First-principles data

Calculations on interstitial Cu in MgO (Fm-3m) (charge +1, no free-carrier scattering, 1e20 defects/cm³) with PBEsol (partly with r²SCAN force constants) + T-matrix and Boltzmann transport (remark: the same calculation in r2SCAN missed its lab check on dopants that give free carriers; the defect's scattering is probably a little low; rough, as an atom is too loosely held to be harmonic) yield a mean phonon relaxation rate due to defect scattering at 2 THz of 850 ns⁻¹, a mean phonon relaxation rate due to defect scattering at 3 THz of 540 ns⁻¹, a mean phonon relaxation rate due to defect scattering at 4 THz of 290 ns⁻¹, a mean phonon relaxation rate due to defect scattering at 6 THz of 300 ns⁻¹, a mean phonon relaxation rate due to defect scattering at 8 THz of 180 ns⁻¹ and a mean phonon relaxation rate due to defect scattering at 12 THz of 290 ns⁻¹. With r²SCAN, we obtain for m-HfO2 (122) twin boundary a distance of closest approach between Hf atoms of 3.27 Å, a minimum Hf–O interatomic distance of 1.94 Å and a distance of closest approach between O atoms of 2.46 Å. Calculations on the reaction Al(C2H5)* → Al* + C2H5* on Al/Rh-terminated RhAl(110) with rev-vdW-DF2 (remark: this method missed its lab check) yield a forward activation barrier from the adsorbed reactant of 1.36 eV. With r²SCAN+rVV10, we obtain for the etch step (*O)3SiF + HF(g) + H2O(g) → (*O)2SiF2 + *OH + H2O(g) (HF breaking the Si-O back bond, with H2O as the proton's relay) on SiO2 (amorphous, free surface OH: 1.4 nm⁻²) (at the Si that starts bonded to F at 1.58, O at 1.62, O at 1.64 and O at 1.66 Å, whose 1.66 Å bond breaks, 1.45 nm² cell) (remark: one patch of a glass that a learned potential made; one site of one small amorphous model; other bonds change too; the surface is metastable, as it has a lower form) a slab HOMO energy vs. vacuum after reaction, with any gas-phase product removed of -7.67 eV, a vacuum-referenced energy of the slab's lowest unoccupied state after reaction and desorption of any volatile product of -1.94 eV and a change in outward dipole moment per cell after the reaction step and removal of any gaseous product, relative to the surface before the step of 0.01 e Å. With r²SCAN ΔSCF on r²SCAN+rVV10 geometries, we obtain for a Si atom (in Cl4HOSi2; bonded to O, Cl and Si, and to O of the surface) of the adsorbed product of the step O-Si(SiCl3)Cl2* + H2O → O-Si(SiCl3)Cl(OH)* + HCl (earlier: Si2Cl6 binds at O-H and loses Cl as HCl; SiCl3 = trichlorosilyl) on a-InGaZnO4 with OH coverage of 6.9 nm⁻² (coverage 0.86 per nm²) (remark: its lab check passed, but had no case like this; one small patch, and a learned potential made the glass; the surface is metastable, as it has a lower form; the product may have lower forms) an EB(Si 2p3/2) (adsorbate-free surface E_vac = 0, calibrated to one experimental line) of 106.76 eV. With PBE0-D3(BJ), we obtain for gaseous [Mg(SMe)2]2 an electric dipole moment of 7.27 D, a highest occupied molecular orbital (HOMO) energy of -5.55 eV, a calculated HOMO–LUMO gap of 3.30 eV, a zero-point vibrational energy of 415.4 kJ mol⁻¹, a S°_298 of 586 J/(mol K) and a harmonic wavenumber of the most intense infrared absorption of 391 cm⁻¹. Calculations on Ta on Hf's site next to interstitial H in HfZrO4 (Pc) (polar orthorhombic phase, Hf and Zr in alternate (001) planes, charge 0, C1 symmetry) with RPBE at r²SCAN's lattice yield a d(H–Ta) at the defect of 1.798 Å. Calculations on interstitial N in wurtzite AlN (P63mc) (charge +2, spin 1/2, about C1 symmetry, nucleus: Al with 4 N at 1.82 to 1.99 Å, 2.54 Å from the atom with the most spin) with r²SCAN on HSE06 geometries (remark: the isotropic part lacks core polarization) yield an isotropic component of the aluminum-27 hyperfine interaction of 38.0 MHz and a ²⁷Al dipolar hyperfine coupling b (A∥ = a_iso + 2b) of 5.73 MHz. Calculations on Fe on Si's site in beta-Si3N4 (P63/m) (net spin 4 μB at charge 0 and 5 μB at charge -1) with HSE06 + one-dimensional multiphonon theory (remark: the spin is unsure; may be a broken-symmetry spin state; from an extrapolated curve; near or past the s-wave limit, so it only shows fast capture; such values missed their lab check badly, and real capture can be far faster) yield a direct NMP hole capture cross section, 300 K, charge state -1 of 1.1e-13 cm², a direct NMP hole capture cross section, 150 K, charge state -1 of 2.1e-13 cm², a direct NMP hole capture cross section, 450 K, charge state -1 of 7e-14 cm², a Cp (300 K, direct multiphonon capture, defect charge q = -1 before capture) of 1.2e-06 cm³/s and an Ea(σp) near 300 K, q = -1 before capture of -0.03 eV. With transition-state theory on HSE06-D3(BJ)//r²SCAN+rVV10, we obtain for the reaction O-[C5H13O2Si]* + MoO2Cl2 → O-MoOCl2(O[C5H13O2Si])* at a full inhibitor layer of trimethoxy(propyl)silane (bound by Si(nPr)(OMe)3 + H* → SiC5H13O2* + CH4O; 2.0 per nm²), less one molecule per cell, on amorphous TiO2 with 4.1×10¹⁴ OH/cm² (1.46 nm² cell, gas at 10 Pa) (remark: not checked against measurements; from a constrained structure, not a true saddle; one patch of a glass that a learned potential made; other bonds change too; the product can fall back, so it assumes a further step that takes 1 s; with estimated vibrations) a log10(net TOF / s⁻¹) at 250 °C, without competing reactions of -6.1, a log10(net TOF / s⁻¹) at 400 °C, without competing reactions of -7.1 and a log10(net TOF / s⁻¹) at 550 °C, without competing reactions of -8.3. Calculations on the gas-phase abstraction Pt(CH3)2(cod) + CH3 → Pt(cyclo[CH2CH2CHCHCH2CHCHCH])(CH3)2 + CH4 (cod: 1,5-cyclooctadiene) with ωB97M-V//ωB97X-D3(BJ) (remark: this method missed its lab check on transition metals' reaction enthalpies) yield a ΔH_rxn at 298 K of -65.0 kJ mol⁻¹, a ΔGr at 1 bar and 100 °C of -67.4 kJ mol⁻¹, a ΔGr at 1 bar and 200 °C of -67.8 kJ mol⁻¹, a ΔGr at 1 bar and 300 °C of -68.2 kJ mol⁻¹ and a ΔGr at 1 bar and 400 °C of -68.5 kJ mol⁻¹. With ωB97X-D3(BJ), we obtain for the gas-phase ligand-exchange TS for SiHCl3 + SiH2Cl2 → SiCl4 + SiH3Cl (singlet path) a length of the developing silicon–hydrogen bond of 1.60 Å and a MBO(Si···H) for the bond being formed of 0.52. With LAK + Landauer transport, we obtain for Sc at the Σ5 (210)[001] symmetric tilt grain boundary of Rh (fcc) (substituting for Rh, 1.24 solute atoms per nm²) (remark: the same calculation in r2SCAN missed its lab check on pure metals' clean boundaries; may not be converged) an excess specific resistance relative to the clean boundary of 0.067 fΩ m², an areal resistance of 0.369 fΩ m², an electron reflection coefficient R (mean) of 46.7 % and a Landauer conductance per unit cross-sectional area of 1.265 ×10¹⁵ S/m². Calculations on a C dangling bond (backed by three Si, a C adatom on the hollow site) (charge +1; 0.3 Å into the amorphous SiO2 from the interface at the Si face (0001) of 4H-SiC; nearest its centre are C at 0.0 Å, Si at 2.0 Å and Si at 2.0 Å) in a stack of model 3 of SiO2 on polar 4H-SiC surfaces with PBEsol on HSE06 geometries (remark: atoms' shifts narrowly missed their lab check; one small model of the interface) yield an initial-state C 1s binding energy shift due to the defect, for a single atom 0.0 Å from the defect centre of 2.71 eV, a mean defect-induced chemical shift of the silicon 2p binding energy (initial state, 3 atoms at 2.0 Å from the defect centre) of 0.76 eV, a mean defect-induced chemical shift of the carbon 1s binding energy (initial state, 2 atoms at 2.5 Å from the defect centre) of 1.00 eV, an initial-state C 1s binding energy shift due to the defect, for a single atom 2.6 Å from the defect centre of 0.93 eV, an initial-state O 1s binding energy shift due to the defect, for a single atom 3.2 Å from the defect centre of 0.38 eV and a mean defect-induced chemical shift of the oxygen 1s binding energy (initial state, 2 atoms at 3.3 Å from the defect centre) of 0.41 eV. Calculations on gaseous Li(allyl) (name: (allyl)lithium) with binary-encounter-Bethe (BEB) theory on Hartree-Fock orbitals with an ωB97M-V threshold (remark: not checked against measurements) yield a Maxwellian-averaged ionization rate coefficient at an electron temperature of 2 eV of 1.2e-15 m³/s, a Maxwellian-averaged ionization rate coefficient at an electron temperature of 3 eV of 5.5e-15 m³/s, a Maxwellian-averaged ionization rate coefficient at an electron temperature of 5 eV of 2.3e-14 m³/s and a Maxwellian-averaged ionization rate coefficient at an electron temperature of 10 eV of 8.9e-14 m³/s. With r²SCAN + Landauer transport, we obtain for S substituting for Sc at the Σ11 (113)[1-10] symmetric tilt grain boundary in L12 Al3Sc (1.81 solute atoms per nm²) (remark: this method missed its lab check on pure metals' clean boundaries; may not be converged) an excess specific resistance relative to the clean boundary of 0.21 fΩ m², an areal resistance of 1.94 fΩ m², an electron reflection coefficient R (mean) of 52.7 % and a Landauer conductance per unit cross-sectional area of 0.2711 ×10¹⁵ S/m². With rev-vdW-DF2//r²SCAN+rVV10, we obtain for the etch step (*C)3Si(OH) + HBr(g) → (*C)2SiBr(OH) + *CH (HBr breaking the Si-C back bond) on (0001) face of 4H-SiC with every outermost silicon atom terminated by a single OH (0.98 nm² cell) (remark: not checked against measurements; on the hexagonally stacked one of this polytype's two terraces) a ΔE_ads prior to reaction (< 0 when bound) of -0.28 eV and a reaction energy from separated reactants to product of 3.02 eV. Calculations on a free-standing wire, 0.46 nm across and running along [100], of RhSi (#198) (6 atoms per repeat, as Rh3Si3, 300 K, current along the wire) with r²SCAN (remark: not checked against measurements; partly reconstructed from the ideal cut) yield a ballistic Landauer conductance of 3.00 G₀, a G_ballistic/A of 1.41 ×10¹⁵ S/m², a ballistic conductance per area normalized to the bulk value of 14.8 and a fraction of bulk conductivity at the same constant scattering time of 30.0. Calculations on monolayer MoS2 with an adsorbed Fe_2 cluster (lowest form found, unreacted with the surface) with HSE06+D3(BJ)//r²SCAN+rVV10 (remark: the same calculation in r2SCAN+rVV10 missed its lab check; rests on an intact structure that is metastable against reacting with the surface) yield an Eb/n relative to isolated adatoms (positive = attractive) of 0.21 eV, a binding energy of one atom to the rest of the adsorbed cluster, relative to an isolated adatom (positive if bound) of 0.43 eV and a per-atom atomization energy of the supported cluster, to free atoms and the bare surface of 1.40 eV. Calculations on the gas-phase dissociative electron attachment e⁻ + BHBr → BH⁻ + Br with ωB97M-V//ωB97X-D3(BJ) (remark: not checked against measurements) yield a thermochemical threshold at 0 K of 3.38 eV. With HSE06 (partly with r²SCAN force constants) + T-matrix and Boltzmann transport, we obtain for Co on Al's site in α-Al2O3 (R-3c) (charge -1, 3 unpaired electrons, no free-carrier scattering, 1e20 defects/cm³, averaged over directions) (remark: the same calculation in r2SCAN missed its lab check on dopants that give free carriers; the defect's scattering is probably a little low; leaves out scattering by the defect's spin or reorientation) a relative lowering of the 300 K lattice thermal conductivity of 16 % and an increase in thermal resistivity at 300 K of 5.0 m K/kW. Calculations on the point defect S_N in BN (#216) (in its lowest form at each charge) with DD-r²SCAN (remark: not checked against measurements) yield a defect relaxation volume in charge state +1 at EF = E_VBM of 9.2 Å³, a relaxation volume (charge state +1, electron reservoir at the CBM) of 9.8 Å³, a linear strain dependence of the formation energy under in-plane biaxial tension on (001), defect charge +1, Fermi level pinned at the valence band edge of -371 meV/% and a first derivative of the defect formation energy with respect to tensile strain, [110] uniaxial stress, q = +1, Fermi level pinned at the top of the valence band of -187 meV/%. With r²SCAN-D4//ωB97X-D3(BJ), we obtain for the gas-phase dissociative ionization e⁻ + GeH3(OSiMe3) → GeH2(OSiMe3) + H⁺ + 2 e⁻ (remark: not checked against measurements) a thermochemical threshold at 0 K of 16.99 eV. Calculations on the surface reaction PFO_ads → PO_ads + F_ads on single-crystal Ru(0001) with harmonic transition-state theory on rev-vdW-DF2 (remark: this method missed its lab check on barriers) yield a log10 of the rate constant of the forward reaction in s⁻¹ at 200 °C of 4.5, a log10 of the rate constant of the forward reaction in s⁻¹ at 300 °C of 6.1, a log10 of the rate constant of the forward reaction in s⁻¹ at 400 °C of 7.2 and a lg(k_rev/s⁻¹) at 300 °C, site-normalised, unit coverages of 6.8.